| Compound | Space group | System | experiment | Functional | Direction-averaged resistivity scaling figure of merit (ρ$_{0λ}$) [10⁻¹⁶ Ω m²] | Basal-plane ρλ [10⁻¹⁶ Ω m²] | Product of resistivity and electron mean free path along the c direction [10⁻¹⁶ Ω m²] | ν$_{H}$ | Speed of sound (longitudinal, polycrystalline) [km s⁻¹] | Polycrystalline shear wave velocity [km s⁻¹] |
|---|---|---|---|---|---|---|---|---|---|---|
| ZrMoSi2 | R-3m | on the lattice of ZrTaSi2 | - | DFT-PBEsol | 16.08 | 12.54 | 36.96 | 0.348 | 5.654 | 2.732 |
| TiInN2 | P4/mmm | 1 + 1 superlattice | - | DFT-PBEsol | 10.72 | 9.798 | 13.21 | 0.288 | 7.075 | 3.859 |
| Ti$_{2}$CAs | R-3m, No. 166 | - | - | DFT-PBEsol | 8.920 | 7.358 | 15.50 | 0.381 | 6.327 | 2.778 |
| hexagonal close-packed lutecium | - | - | Poisson's ratio = 0.261 (hcp), longitudinal speed of sound = 2.765 km/s (293 K), transverse speed of sound = 1.574 km/s (293 K) | DFT-PBEsol | 9.425 | 13.55 | 5.859 | 0.213 | 3.047 | 1.840 |